First-principles data

compound & symmetry & case & method & remark & result \\
\hline
Pd$_{2}$PtLa$_{2}$ (001) surface & Immm, no. 71 & 8.0 Å film & rev-vdW-DF2 & - & average DOS within approximately ±0.2 eV of the Fermi level 0.778 states/eV per atom \\
orthorhombic VGdO$_{3}$ (001) surface & - & 7.9 Å film & r²SCAN+SOC & not the ground state & work function 3.3 eV \\